{"compound": "La₆VN", "space_group": "P2₁/m", "method": "PET-OMat, harmonic, on a structure that the potential relaxed and DFT didn't", "frequency of the softest zone-centre optic mode with a machine-learning interatomic potential (negative when imaginary) [cm^-1]": 16, "highest Γ-point phonon frequency without LO-TO splitting (machine-learning potential) [cm^-1]": 618, "lowest phonon frequency at cell-doubling wavevectors from a machine-learning potential (negative if imaginary) [cm^-1]": 8, "frequency of the most unstable phonon mode with a machine-learned interatomic potential (negative, or 0 if all modes are stable) [cm^-1]": 0, "highest phonon frequency from a machine-learned interatomic potential [cm^-1]": 645, "MLIP-predicted mean phonon wavenumber [cm^-1]": 141}
{"compound": "K₂Ba₂SCl₄", "space_group": "Cm", "method": "PET-MAD, harmonic, on a structure that the potential relaxed and DFT didn't", "frequency of the softest zone-centre optic mode with a machine-learning interatomic potential (negative when imaginary) [cm^-1]": 10, "highest Γ-point phonon frequency without LO-TO splitting (machine-learning potential) [cm^-1]": 236, "lowest phonon frequency at cell-doubling wavevectors from a machine-learning potential (negative if imaginary) [cm^-1]": 4, "frequency of the most unstable phonon mode with a machine-learned interatomic potential (negative, or 0 if all modes are stable) [cm^-1]": 0, "highest phonon frequency from a machine-learned interatomic potential [cm^-1]": 262, "MLIP-predicted mean phonon wavenumber [cm^-1]": 121}